Calculated properties

Within HSE, the self-trapped-hole peroxide state (q = +2) in low-density amorphous InGaZnO$_{4}$ (ρ = 5.53 g/cm³) (on atoms within a few Å of an O site at the top of the valence band, originally bonded to Ga at 2.00 Å, Zn at 2.06 Å, In at 2.08 Å, In at 2.16 Å) (remark: a learned potential made the glass; not checked against measurements, and a related check on crystals missed; one site in one model; includes a lasting rearrangement of the glass) is found to have a transition level below conduction band (+2/0) of 1.88 eV and a transition level above valence band (+2/0) of 0.69 eV.
Within rev-vdW-DF2//r2SCAN+rVV10, the reaction N-H* + Mo(C6H6)2 → N-Mo(C6H6)(C6H6·H)* on OH- and NH-terminated β-Si$_{3}$N$_{4}$(0001) (6.0 OH/nm², 6.0 NH/nm²) (1.50 nm² cell) (remark: not checked against measurements; a structure isn't fully relaxed; the path runs on past a lower product; the path was followed in a higher electronic state; the slab has a lower form) is found to have a reaction energy (from the separated reactants to the adsorbed products) of 2.00 eV.
Within HSE06 on r2SCAN geometries, a Ga atom (bonded to 5 O; 2.55 Å from the defect) at an O vacancy (charge +2; the missing O was bonded to 1 Ga and 2 Zn; nearest metals Zn at 2.4 Å, Ga at 2.5 Å, Zn at 2.7 Å, Zn at 3.0 Å and Zn at 3.4 Å) in amorphous In-Ga-Zn-O (In:Ga:Zn = 5:1:3) (remark: such values missed their lab check; a learned potential made the glass; includes a lasting rearrangement of the glass) is found to have a quadrupole coupling C_Q of ⁷¹Ga of 12.0 MHz.
the twin boundary on (101) in MnP-type NiSi was studied in GGA-PBEsol (remark: not checked against measurements; a lower structure may exist), where its grain boundary energy equals 0.587 J/m².